Calculated properties

| Compound | System | Theory | Remark | Result |
|---|---|---|---|---|
| gas-phase oxidative addition Ir(hfac)(CO)2 + N2H4 → Ir(hfac)(NH2)2(CO)2 | hfac: hexafluoroacetylacetonate | PBE0-D3(BJ)//ωB97X-D3(BJ) | the same calculation in ωB97M-V missed its lab check on transition metals' reaction enthalpies | reaction enthalpy at 298 K -27.3 kJ/mol |
| the gas-phase protolysis Ga(NH2)F2 + NH3 → Ga(NH2)2F + HF | - | PW6B95-D3(BJ)//ωB97X-D3(BJ) | - | reaction enthalpy at 298 K 45.0 kJ/mol |
| VCl₄ + HN(CH₃)₂ → V(N(CH₃)₂)Cl₃ + HCl (protonolysis, gas phase) | - | ωB97M-V//ωB97X-D3(BJ) | this method missed its lab check on transition metals' reaction enthalpies | reaction enthalpy at 298 K -18.5 kJ/mol; Gibbs energy of reaction at 100 °C and 1 bar -17.0 kJ/mol; Gibbs energy of reaction at 200 °C and 1 bar -16.5 kJ/mol; Gibbs energy of reaction at 300 °C and 1 bar -16.1 kJ/mol; Gibbs energy of reaction at 400 °C and 1 bar -15.9 kJ/mol |
| gas-phase conversion of SiHCl₃ to SiCl₃OCH₂CH₃ via protonolysis by CH₃CH₂OH with release of H₂ | - | r²SCAN-D4//ωB97X-D3(BJ) | - | reaction enthalpy at 298 K -112.6 kJ/mol |
| gas-phase oxidative addition Cu(acac) + N2H4 → Cu(acac)(NH2)2 | acac: acetylacetonate | r²SCAN-D4//ωB97X-D3(BJ) | the same calculation in ωB97M-V missed its lab check on transition metals' reaction enthalpies | reaction enthalpy at 298 K -133.8 kJ/mol |
| the gas-phase ligand exchange PtH2(MeCp)(CH3) + BH3 → PtH3(MeCp) + BH2CH3 | - | ωB97M-V//ωB97X-D3(BJ) | not checked against measurements | reaction enthalpy at 298 K -81.3 kJ/mol; Gibbs energy of reaction at 100 °C and 1 bar -91.2 kJ/mol; Gibbs energy of reaction at 200 °C and 1 bar -94.1 kJ/mol; Gibbs energy of reaction at 300 °C and 1 bar -97.1 kJ/mol; Gibbs energy of reaction at 400 °C and 1 bar -100.2 kJ/mol |
| the gas-phase protolysis BCl2F + HF → BClF2 + HCl | - | r²SCAN-D4//ωB97X-D3(BJ) | - | reaction enthalpy at 298 K -65.9 kJ/mol |
| the gas-phase addition CrO2Cl2 + BCl3 → CrO(BCl2O)Cl3 | - | PW6B95-D3(BJ)//ωB97X-D3(BJ) | not checked against measurements | reaction enthalpy at 298 K 40.1 kJ/mol |
| gas-phase abstraction Rh(MeCp)(chd) + Cl → Rh(cyclo[CH2CHCHCHCHCH])(MeCp) + HCl | chd: 1,3-cyclohexadiene | ωB97M-V//ωB97X-D3(BJ) | this method missed its lab check on transition metals' reaction enthalpies | reaction enthalpy at 298 K -93.0 kJ/mol; Gibbs energy of reaction at 100 °C and 1 bar -106.4 kJ/mol; Gibbs energy of reaction at 200 °C and 1 bar -110.1 kJ/mol; Gibbs energy of reaction at 300 °C and 1 bar -113.8 kJ/mol; Gibbs energy of reaction at 400 °C and 1 bar -117.4 kJ/mol |
| gas-phase conversion of YCl₃ to Y(NH₂NH)Cl₂ via protonolysis by N₂H₄ with release of HCl | - | r²SCAN-D4//ωB97X-D3(BJ) | the same calculation in ωB97M-V missed its lab check on transition metals' reaction enthalpies | reaction enthalpy at 298 K 45.6 kJ/mol |
| gas-phase conversion of HfHF₃ to HfH₂F₂ via protonolysis by H₂ with release of HF | - | PW6B95-D3(BJ)//ωB97X-D3(BJ) | the same calculation in ωB97M-V missed its lab check on transition metals' reaction enthalpies | reaction enthalpy at 298 K 221.0 kJ/mol |
| metathesis reaction InF₃ + Ga(CH₃)₃ → In(CH₃)F₂ + Ga(CH₃)₂F in the gas phase | - | PW6B95-D3(BJ)//ωB97X-D3(BJ) | not checked against measurements | reaction enthalpy at 298 K -102.2 kJ/mol |
| gas-phase reaction MoH2Cp2 + Si(OCH3)(OSiH3)3 → MoH(OSi(OSiH3)3)Cp2 + CH4 | second reactant: a molecular model of a methoxy group; surface modeled: silica | PW6B95-D3(BJ)//ωB97X-D3(BJ) | not checked against measurements | reaction enthalpy at 298 K -130.3 kJ/mol |
| gas-phase conversion of Si(OCH₃)₄ to Si(OCH₃)₃(SCH₃) via protonolysis by CH₃SH with release of CH₃OH | - | PBE0-D3(BJ)//ωB97X-D3(BJ) | - | reaction enthalpy at 298 K 48.0 kJ/mol |
| the gas-phase protolysis W(CH3O)3Cl2 + CH3OH → W(CH3O)4Cl + HCl | - | ωB97M-V//ωB97X-D3(BJ) | this method missed its lab check on transition metals' reaction enthalpies; strong spin-orbit coupling is left out | reaction enthalpy at 298 K 15.0 kJ/mol; Gibbs energy of reaction at 100 °C and 1 bar 22.7 kJ/mol; Gibbs energy of reaction at 200 °C and 1 bar 25.2 kJ/mol; Gibbs energy of reaction at 300 °C and 1 bar 27.6 kJ/mol; Gibbs energy of reaction at 400 °C and 1 bar 30.1 kJ/mol |
| gas-phase conversion of SiH₂INH₂ to SiH₂(NH₂)₂ via protonolysis by NH₃ with release of HI | - | PW6B95-D3(BJ)//ωB97X-D3(BJ) | - | reaction enthalpy at 298 K 29.1 kJ/mol |
| gas-phase oxidative addition of Si₂H₆ to IrH(CO)₃ to form IrH(SiH₃)₂(CO)₃ | - | r²SCAN-D4//ωB97X-D3(BJ) | the same calculation in ωB97M-V missed its lab check on transition metals' reaction enthalpies | reaction enthalpy at 298 K -143.7 kJ/mol |
| gas-phase conversion of Sn(OH)Cl₃ to Sn(OH)₂Cl₂ via protonolysis by H₂O with release of HCl | - | PBE0-D3(BJ)//ωB97X-D3(BJ) | - | reaction enthalpy at 298 K 57.7 kJ/mol |
| the gas-phase ligand exchange SiHF3 + BH3 → SiH2F2 + BH2F | - | PBE0-D3(BJ)//ωB97X-D3(BJ) | not checked against measurements | reaction enthalpy at 298 K 4.8 kJ/mol |
| gas-phase oxidative addition Rh(EtCp)(CO) + CH4 → RhH(EtCp)(CH3)(CO) | - | r²SCAN-D4//ωB97X-D3(BJ) | the same calculation in ωB97M-V missed its lab check on transition metals' reaction enthalpies | reaction enthalpy at 298 K -88.0 kJ/mol |
| gas-phase conversion of TaH₂Br₃ to TaH₃Br₂ via protonolysis by H₂ with release of HBr | - | PW6B95-D3(BJ)//ωB97X-D3(BJ) | the same calculation in ωB97M-V missed its lab check on transition metals' reaction enthalpies | reaction enthalpy at 298 K 150.5 kJ/mol |
| gas-phase protolysis Si(CH₃)₂(N(CH₃)₂)(OH) + H₂O → Si(CH₃)(N(CH₃)₂)(OH)₂ + CH₄ | - | PBE0-D3(BJ)//ωB97X-D3(BJ) | - | reaction enthalpy at 298 K -110.4 kJ/mol |
| gas-phase reaction MoOCl4 + Si(OH)3(Si(OH)3) → MoO(Si(OH)3)Cl3 + SiCl(OH)3 | second reactant: a molecular model of an oxygen vacancy, which is an Si-Si bond; surface modeled: silica | CCSD(T)//ωB97X-D3(BJ) | not checked against measurements; a species has a lower, rearranged form | reaction enthalpy at 298 K -99.1 kJ/mol |
| metathesis reaction Sn(C₂H₅)Cl₃ + Zn(C₂H₅)₂ → Sn(C₂H₅)₂Cl₂ + Zn(C₂H₅)Cl in the gas phase | - | ωB97M-V//ωB97X-D3(BJ) | not checked against measurements | reaction enthalpy at 298 K -81.4 kJ/mol; Gibbs energy of reaction at 100 °C and 1 bar -74.5 kJ/mol; Gibbs energy of reaction at 200 °C and 1 bar -72.7 kJ/mol; Gibbs energy of reaction at 300 °C and 1 bar -70.8 kJ/mol; Gibbs energy of reaction at 400 °C and 1 bar -69.0 kJ/mol |